crystal; symmetry; system; functional; remark; result; experimental value
K2LaReN4; I-4; -; GGA-PBEsol; -; energy of formation -0.6 eV/atom; -
VW5Mo6; Immm; -; optB88-vdW; -; density of states within about 0.4 eV of the Fermi level 0.523 states/eV per atom; -
CaScNi2Al4; Amm2; -; GGA-PBEsol; -; energy of formation -0.5 eV/atom; -
Y6FeIn2; P-62m; neutral indium-on-yttrium antisite (14-fold site), 27 atoms/cell; HSE; -; "density of states within about 0.4 eV of the Fermi level 0.653 states/eV per atom; spin polarisation near the Fermi level 6.63 %; net spin moment of the cell 1.109 μB; largest spin moment on one atom 2.814 μB"; -
MoSeTe; P63mc; isolated sheet, number of layers: 2; sX-LDA; -; theoretical band gap 0.8 eV; -
stannite Cu2CdGeSe4; I-42m; arsenic substituting for germanium, 1-in-5 replacement; r²SCAN; -; "theoretical widest gap near the Fermi level 0.207 eV; theoretical gap between filled and empty levels 0.000 eV"; undoped Cu2CdGeSe4 (stannite, I-42m): band gap 1.29 eV (300 K, indirect)
LiScSi2O6 clinopyroxene; C2/c; -; MS-PBEl; doubtful: it includes the strain energy of another functional's geometry; energy of formation -2.9 eV/atom; -
AuZn5; P21/m; (010) surface, 12.0 Å film; HSE; doubtful: it includes the strain energy of another functional's geometry; surface energy 0.9 J/m2; -
PtPd3; P-6m2; (11-20)-oriented surface, t_film = 6.8 Å; r²SCAN; -; density of states within about 0.2 eV of the Fermi level 1.779 states/eV per atom; -
Ru3RhAl4; P4/mmm; (110) surface, 6.3 Å film; GGA-PBEsol; -; surface energy 2.5 J/m2; -
La3Si2N3O4; I-4m2; neutral interstitial hydrogen atom, 48-atom cell, μi = μi(pure element); GGA-PBEsol; doubtful: the cell isn't fully relaxed; defect formation energy 1.3 eV; -
MgB2C2; Pnnm; -; r²SCAN; -; volume 9 Å³/atom; -